Simulation summary

crystal & system & theory & remark & electronic energy of the S = 1 state relative to the S = 2 state [eV] \\
\hline
gaseous CoS⁺ & quintet, cation of: cobalt monosulfide & B2GP-PLYP-D3(BJ)//ωB97X-D3(BJ) & the triplet is spin-contaminated, so the true gap may differ much & 0.86 \\
gaseous RuH⁺ & quintet, cation of: ruthenium monohydride & B2GP-PLYP-D3(BJ)//ωB97X-D3(BJ) & a ground state's spin is unsure & 0.05 \\
gaseous RuCl⁻ & quintet, anion of: ruthenium monochloride & B2GP-PLYP-D3(BJ)//ωB97X-D3(BJ) & the triplet is spin-contaminated, so the true gap may differ much & 0.38 \\
gaseous CoCl2(AsH3)⁺ & quintet, cation of: (arsine)dichlorocobalt & PBE0-D3(BJ)//ωB97X-D3(BJ) & the triplet is spin-contaminated, so the true gap may differ much; a ground state's spin is unsure & 0.11 \\
gaseous CoO⁻ & quintet, anion of: cobalt monoxide & r2SCAN-D4//ωB97X-D3(BJ) & the triplet is spin-contaminated, so the true gap may differ much; a ground state's spin is unsure & 0.20 \\
gaseous CoCl2(NHMe2)⁺ & quintet, cation of: dichloro(dimethylamine)cobalt & PBE0-D3(BJ)//ωB97X-D3(BJ) & - & 0.36 \\
gaseous Mo(iPrCp)H2⁻ & quintet, anion of: dihydrido(isopropylcyclopentadienyl)molybdenum & r2SCAN-D4//ωB97X-D3(BJ) & a ground state's spin is unsure & 0.16 \\
gaseous Co(NMe2)2⁺ & quintet, cation of: bis(dimethylamido)cobalt & ωB97M-V//ωB97X-D3(BJ) & the triplet is spin-contaminated, so the true gap may differ much; a ground state's spin is unsure & 0.04 \\
gaseous MnO2⁻ & quintet, anion of: manganese dioxide & PBE0-D3(BJ)//ωB97X-D3(BJ) & - & 0.63 \\
gaseous RuF3⁻ & quintet, anion of: ruthenium trifluoride & PBE0-D3(BJ)//ωB97X-D3(BJ) & - & 0.25 \\
gaseous Ru(acac)⁻ & quintet, anion of: (acetylacetonato)ruthenium & ωB97M-V//ωB97X-D3(BJ) & the triplet is spin-contaminated, so the true gap may differ much & 0.20 \\
gaseous Nb(OEt) & name: ethoxoniobium & ωB97M-V//ωB97X-D3(BJ) & the triplet is spin-contaminated, so the true gap may differ much & 0.17 \\
gaseous WHCl2⁻ & quintet, anion of: dichlorohydridotungsten & ωB97M-V//ωB97X-D3(BJ) & the triplet is spin-contaminated, so the true gap may differ much & 0.44 \\
gaseous RuI3⁺ & quintet, cation of: ruthenium triiodide & r2SCAN-D4//ωB97X-D3(BJ) & a ground state's spin is unsure & 0.07 \\
gaseous Ru(Me-amd)⁻ & quintet, anion of: (N,N'-dimethylacetamidinato)ruthenium & ωB97M-V//ωB97X-D3(BJ) & the triplet is spin-contaminated, so the true gap may differ much & 0.20 \\
gaseous NbMe & name: methylniobium & B2GP-PLYP-D3(BJ)//ωB97X-D3(BJ) & the triplet is spin-contaminated, so the true gap may differ much & 0.43 \\